DFT results

* Zr (P6_3/mmc, hexagonal), Co on Zr's site at the I2 stacking fault on (0001): r²SCAN (remark: this method missed its lab check; a lower structure may be missing) Δγ per 1% of sites (dilute random solution estimate) -8.7 mJ/m²